Calculated properties

DFT (PBE) run on TiVO4 in #65, at the lattice parameters of WVO4 finished: average nearest-neighbor distance = 1.932 angstrom, mean bond length between the Ti site and its 6 nearest neighbours = 1.990 angstrom
r2SCAN meta-GGA run on NbS2, two-dimensional crystal, at the lattice parameters of NbSe2 finished: average nearest-neighbor distance = 2.514 angstrom, thickness d from the bottommost to the topmost atom = 3.023 angstrom, mean bond length between the S site and its 3 nearest neighbours = 2.514 angstrom
DFT (PBEsol) run on Y2SSe2 in P-6m2, +2% biaxial strain in the (0001) plane, other dimensions held finished: average nearest-neighbor distance = 2.769 angstrom, minimum first-shell coordination distance d_min of Y = 2.547 angstrom, longest Y bond length in the first coordination shell = 3.005 angstrom
DFT (PBEsol) run on Al2AsSb in #160, at the lattice parameters of Ga2AsSb finished: average nearest-neighbor distance = 2.506 angstrom, mean bond length between the Al site and its 4 nearest neighbours = 2.556 angstrom
DFT (PBE) run on KAu3O2 in #164 finished: average nearest-neighbor distance = 2.329 angstrom, lattice constant a = 6.123 angstrom, length of lattice vector c = 4.667 angstrom, mean bond length between the K site and its 18 nearest neighbours = 3.823 angstrom
DFT (PBEsol) run on GaAlN2 in #156, (0001) biaxial strain, ε∥ = +1%, ε⊥ = 0 finished: average nearest-neighbor distance = 1.921 angstrom, minimum first-shell coordination distance d_min of Al = 1.907 angstrom, longest Al bond length in the first coordination shell = 1.922 angstrom
DFT-LDA run on Li2BiH5 in #87 finished: average nearest-neighbor distance = 1.865 angstrom, mean bond length between the H site and its 2 nearest neighbours = 1.863 angstrom
DFT (PBE) run on NiO, sheet, -2% biaxial strain in its plane finished: average nearest-neighbor distance = 1.877 angstrom, thickness d from the bottommost to the topmost atom = 0.000 angstrom, minimum first-shell coordination distance d_min of O = 1.877 angstrom, longest O bond length in the first coordination shell = 1.877 angstrom
DFT (PBE) run on Sr2RuNbO6 in I4/m, +2.25% biaxial strain in the (001) plane, other dimensions held finished: average nearest-neighbor distance = 2.158 angstrom, minimum first-shell coordination distance d_min of Ru = 2.031 angstrom, longest Ru bond length in the first coordination shell = 2.073 angstrom
r2SCAN meta-GGA run on CoNiAu2Sn4 in #10, (100) biaxial strain, ε∥ = +3%, ε⊥ = 0 finished: average nearest-neighbor distance = 2.655 angstrom, minimum first-shell coordination distance d_min of Au = 2.648 angstrom, longest Au bond length in the first coordination shell = 2.928 angstrom
rev-vdW-DF2 run on AlAsNP in #156, at the lattice parameters of AlSbNP finished: average nearest-neighbor distance = 2.139 angstrom, mean bond length between the As site and its 3 nearest neighbours = 2.355 angstrom
rev-vdW-DF2 run on CdGe2I6 in #164, (0001) biaxial strain, ε∥ = +3%, ε⊥ = 0 finished: average nearest-neighbor distance = 3.049 angstrom, minimum first-shell coordination distance d_min of Ge = 3.052 angstrom, longest Ge bond length in the first coordination shell = 3.053 angstrom